1. monoclinic Rb<sub>2</sub>Sn<sub>2</sub>(NH<sub>3</sub>) [P2<sub>1</sub>/c]: an optimally tuned hybrid with spin-orbit coupling calculated energy band gap 2.13 eV